## YScZn₂Sn₂ intermetallic [P6₃/mmc]
r²SCAN results
shear elastic modulus: 47.3 GPa
Young modulus: 117 GPa
Poisson ratio (ν): 0.23
volumetric mass density: 6.34 g cm⁻³
bulk modulus under hydrostatic loading: 69.6 GPa
universal elastic anisotropy index: 0.46